Calculations on H diffusion along the Σ5 (001) twist grain boundary in fcc Ir with r²SCAN (remark: this method missed its lab check) yield a migration barrier of the interstitial H (along [310]) of 0.48 eV and a migration barrier of the interstitial H (along [-130]) of 0.48 eV.